DFT results

When SnMe2(OCH2CF3)2, 250 °C is calculated with B3LYP-D3(BJ) saddle energies with OrbMol vibrations in transition-state theory and a hole-coating simulation, the log10 of the exposure that coats the hole, in Pa·s is 2.26 and the log10 of the slower surface's coated share is -0.06.